First-principles data

## KInO₂(10-14) (space group R-3m)
r²SCAN results
remark: on (10−14), O next to In, H to O
energy of H₂O fragments coadsorbed on neighboring sites, in the trial's functional: -0.93 eV

## Na2ZnNiO4 (space group P2/c), (121) surface
r²SCAN results
remark: on (121), O next to Ni, H to O
energy of H₂O fragments coadsorbed on neighboring sites, in the trial's functional: -1.24 eV